Simulation summary

Formula & System & Functional & Remark & Energy to detach one atom as an isolated adatom [eV] \\
\hline
5-atom iron cluster supported on β-Si$_3$N$_4$(10$\bar{1}$0) bearing 4.5 NH$_2$ and 4.5 NH per square nanometre & lowest form found, unreacted with the surface & rev-vdW-DF2 & the same calculation in r2SCAN+rVV10 missed its lab check; may include a change of the surface itself; an atom lies within the surface; rests on an intact structure that is metastable against reacting with the surface; a cluster changed between flat and heaped in this method; the flat form isn't level & 2.84 \\